| Compound | Space group | Theory | Result |
|---|---|---|---|
| Zn3(PO4)2 | Fdd2 | HSE06 | calculated smallest direct gap 5.60 eV |
| O₅VZn₃ | Pca2₁ | r2SCAN+U | calculated smallest direct gap 0.72 eV |
| OSeTe | P2₁ | r2SCAN+rVV10 | calculated smallest direct gap 1.49 eV |
| InLa₂O₆Tl | P2₁/c | HSE06 | calculated smallest direct gap 2.94 eV; mass density 7.93 g/cc |